* V_O carrying 2 extra F atoms near the SiO2 interface with the polar faces of GaN, a-SiO2/GaN(0001) Ga-face, interface 1, 0.7 Å into the a-SiO2: r2SCAN (remark: one site in one model; not checked against measurements) binding energy (positive if bound) relative to 2 separate atoms of interstitial F 4.2 Å into the amorphous SiO2 (Fermi level at the VBM of GaN) 5.29 eV